When CdZnSe2 (P3m1, No. 156) is calculated with MACE-MPA-0 (machine-learned potential) (remark: without LO-TO splitting), the highest Γ-point phonon frequency is 190 1/cm.
We ran PBE on Ni2GeSi (P2_1/m, No. 11) (at p = 6 GPa) and found that its Fermi-level density of states is 0.252 states/eV per atom.
We ran PET-MAD-S 1.6 (machine-learned potential) on MgZnS2 (P3m1, No. 156) (remark: without LO-TO splitting) and found that its highest Γ-point phonon frequency is 362 1/cm.
When HfOSe (F-43m, No. 216) is calculated with HSE03, the calculated minimum direct band gap is 1.757 eV.
When Ca2AlTaO6 (I4/m, No. 87) (-3% [100] uniaxial strain) is calculated with HSE06@PBE, the calculated electronic band gap is 5.91 eV.
We ran PBE on ZrTi3O8 (Cm, No. 8) (at p = 20 GPa) and found that its mass density is 4.774 g/cm3, its mean distance to the closest neighbouring atom is 1.882 Å, its minimum first-shell distance around O is 1.783 Å, its longest O–X distance (X = first-shell neighbor) is 2.269 Å and its relative volume variation is -18.49 %.
When a sheet of Bi3SbTe6 (+1.2% biaxial strain in its plane) is calculated with r2SCAN, the electron affinity (EA) is 4.41 eV.
We ran EAM (force field) on Ti3Ta2 (P3m1, No. 156) (remark: without LO-TO splitting) and found that its highest Γ-point phonon frequency is 271 1/cm.